Calculated properties

ordered BeSiAs1.5P0.5 [C2, monoclinic], substitutional O on the As site, site 2a at 0 0.24 0
functional: r2SCAN with HSE06 band edges
transition level ε(+1/-1) measured from the VBM: 1.09 eV
transition level ε(+1/-1) measured down from the CBM: 0.51 eV

ZnInGaO4 [R3m], Bi on Ga's site
functional: DD-RSH-CAM
remark: further charges may be stable
transition level ε(+2/+1) measured from the VBM: 2.11 eV
transition level ε(+2/+1) measured down from the CBM: 2.36 eV
transition level ε(+1/0) measured from the VBM: 2.52 eV
transition level ε(+1/0) measured down from the CBM: 1.94 eV

VYO4 [Cmcm, orthorhombic], H in an interstitial position
functional: DD-RSH-CAM
transition level ε(+1/0) measured from the VBM: 3.30 eV
transition level ε(+1/0) measured down from the CBM: 3.50 eV

YbCu4Cd [F-43m], (111) surface, ending in Cd over Cu
functional: r²SCAN
E_vac − E_F: 4.30 eV

TiO2-II [Pbcn, orthorhombic], substitutional S on the O site
functional: r2SCAN with HSE06 band edges
remark: further charges may be stable
ZPL (e⁻ capture at q = +1): 2.26 eV
d_FC (electron capture, initial charge state +1): 0.71 eV
average vibrational quantum for electron capture by a centre of charge +1: 60 meV
HR factor S, lower limit (e⁻ capture, charge state +1): 11.9
classical ΔE_b for nonradiative electron capture at charge +1: 0.83 eV
luminescence band maximum for radiative capture of an electron by the defect with charge +1: 1.54 eV

La5CaTe6(001) [C2/m, monoclinic], CaLa2 termination above 3 Te
functional: r2SCAN+rVV10
E_vac − E_F: 3.26 eV

SrSeO3(010) [Pnma, orthorhombic], O termination above SrSeO, from the bulk band edges
functional: r²SCAN
VBM depth below vacuum: 6.71 eV

PtZnBa3O6 [R-3c, rhombohedral], O-site vacancy
functional: r2SCAN with HSE06 band edges
remark: further charges may be stable
unpaired-electron count n_unp at a net charge of +2: 0.00
unpaired-electron count n_unp at a net charge of +1: 1
unpaired-electron count n_unp at a net charge of 0: 0.00

TiY4O4Se4(010) [C2/m, monoclinic], Se (out of TiY4O4Se4) termination above Y4TiO4Se3 (out of TiY4O4Se4) and TiY4O4Se4, from the bulk band edges
functional: HSE
electron affinity: 4.83 eV

Ba2Si3O8 [P21/c, monoclinic], substitutional K on the Ba site, site 4e at 0.08 0.23 0.11
functional: r2SCAN with HSE06 band edges
remark: further charges may be stable
ZPL (e⁻ capture at q = 0): 4.49 eV
d_FC (electron capture, initial charge state 0): 1.36 eV
average vibrational quantum for electron capture by a centre of charge 0: 66 meV
HR factor S, lower limit (e⁻ capture, charge state 0): 20.6
classical ΔE_b for nonradiative electron capture at charge 0: 1.80 eV
luminescence band maximum for radiative capture of an electron by the defect with charge 0: 3.13 eV

GaSO4F(100) [P-1, triclinic], half a layer of O termination above S, half a layer of O and O, from the bulk band edges
functional: r²SCAN
VBM depth below vacuum: 10.54 eV

half-Heusler RhThSb(110), RhThSb termination above RhThSb, from the bulk band edges
functional: HSE
electron affinity: 2.71 eV

RuLa5Te2(110) [Pbam, orthorhombic], half a layer of Te termination above 2 La and, on the other side, half a layer of Te termination above La
functional: r2SCAN+rVV10
surface energy averaged over both terminations: 0.88 J m⁻²
average of the principal surface stresses (mean of both faces, tension positive): 0.8 N/m

C14 Mg2Y(10-10) [P63/mmc, hexagonal], half a layer of Mg termination above 2 Mg and Y2Mg
functional: r²SCAN
out-of-plane displacement of outer magnesium atoms (positive away from the slab centre): -0.27 Å

Ca4NS [P2/m]
functional: r2SCAN+rVV10
E_exfol: 86.1 meV Å⁻²
exfoliation energy per atom: 361 meV atom⁻¹
exfoliation energy from a more stable stacking: 89.1 meV Å⁻²
density of states D(E_F) of the free-standing layer: 0.78 per eV per atom
monolayer work function: 3.70 eV

hawleyite (CdS), (100) facet, half a layer of Cd termination above S, from the bulk band edges
functional: HSE
VBM depth below vacuum: 6.18 eV
experimental value: CdS (phase not stated): ionisation energy 7.26 eV (photothreshold)

cuprite Cu2O, substitutional Na on the Cu site paired with substitutional Na on the Cu site
functional: HSE
association energy (Fermi level at the valence band maximum, isolated defects minus complex): 0.08 eV
association energy (Fermi level in the middle of the gap, isolated defects minus complex): 0.08 eV
association energy (Fermi level at the conduction band minimum, isolated defects minus complex): 0.08 eV
association energy (neutral defects, isolated defects minus complex): 0.08 eV

IrSbS(001) [Pca21, orthorhombic], Sb termination above Ir and, on the other side, S termination above Ir
functional: r²SCAN
surface energy averaged over both terminations: 1.30 J m⁻²
average of the principal surface stresses (mean of both faces, tension positive): 0.2 N/m

Mo2Sb2O11 [R-3m]
functional: r2SCAN+rVV10
E_exfol: 30.2 meV Å⁻²
exfoliation energy per atom: 55 meV atom⁻¹
monolayer E_vac − E_VBM: 8.51 eV
electron affinity of an isolated layer: 5.71 eV

Cd3TeS2 [Fdd2, orthorhombic], Te-site vacancy
functional: HSE
remark: further charges may be stable
transition level ε(+2/0) measured from the VBM: 1.10 eV
transition level ε(+2/0) measured down from the CBM: 0.57 eV

C14H6CoKN2O8 [I41/a, tetragonal]
functional: HSE
calculated electronic band gap of a single layer: 4.51 eV

Cu2ZnSiSe2S2 [Pmn21, orthorhombic], statistically disordered mixed crystal
functional: r²SCAN
mean nearest-neighbour Cu–Se distance: 2.41 Å
mean nearest-neighbour Cu–S distance: 2.29 Å
mean nearest-neighbour Zn–Se distance: 2.46 Å
mean nearest-neighbour Zn–S distance: 2.37 Å
mean nearest-neighbour Si–Se distance: 2.29 Å
mean nearest-neighbour Si–S distance: 2.16 Å

B0.967Ir0.033As [F-43m, cubic], statistically disordered mixed crystal
functional: r²SCAN
ΔE_mix: 43.7 meV atom⁻¹
regular solution parameter Ω: 2.713 eV per shared site
ρ_calc: 5.47 g/cm3
excess volume relative to Vegard's law: 0.3 %

orthorhombic TiBaO3(100), BaO termination above TiO2, from the bulk band edges
functional: HSE
electron affinity: 0.01 eV
experimental value: TiBaO3 (phase not stated): electron affinity 3.82 eV (conduction band minimum relative to vacuum)

perovskite HfSrS3, substitutional Li on the Sr site, in the growth that favours it most
functional: r2SCAN with HSE06 band edges
remark: further charges may be stable
energy of defect formation with the Fermi level at the gap centre: 0.98 eV

NiMg7O8 [P4/mmm, tetragonal], V_{Mg} migration, ion charge: 2, path: the easiest
functional: HSE06 on a learned potential's paths
migration energy: 2.11 eV

Ca2SrO3 [P-3m1, trigonal], Ca-site vacancy
functional: r2SCAN with HSE06 band edges
unpaired-electron count n_unp at a net charge of -1: 1
unpaired-electron count n_unp at a net charge of -2: 0.00

ordered Ga0.25Al0.75Sb [P-43m, cubic], substitutional O on the Sb site
functional: HSE
remark: further charges may be stable
transition level ε(+1/-1) measured from the VBM: 0.77 eV
transition level ε(+1/-1) measured down from the CBM: 0.36 eV

IrCr3N(100) [Pm-3m, cubic], CrIr termination above Cr2N
functional: r²SCAN
E_vac − E_F: 4.22 eV

Pt5Sr(10-10) [P6/mmm, hexagonal], half a layer of SrPt termination above Pt
functional: r²SCAN
out-of-plane displacement of outer strontium atoms (positive away from the slab centre): -0.33 Å
out-of-plane displacement of outer platinum atoms (positive away from the slab centre): -0.15 Å

cubic Mg3P2, substitutional N on the P site, site 8a at 0 0 0, in the growth that favours it most
functional: r2SCAN with HSE06 band edges
energy of defect formation with the Fermi level at the gap centre: 1.20 eV

Tb6FeBi2 [P-62m], (10-10) surface, ending in Tb over Bi and Tb
functional: r2SCAN+rVV10
average surface stress (f_xx + f_yy)/2 (positive in tension): -0.1 N/m